the reactant complex of the gas-phase oxidative addition Ru(CO)3 + HBr → RuHBr(CO)3, singlet; PW6B95-D3(BJ)//ωB97X-D3(BJ) (remark: not checked against measurements); ΔH(298 K) relative to separated reactants: -71.5 kJ/mol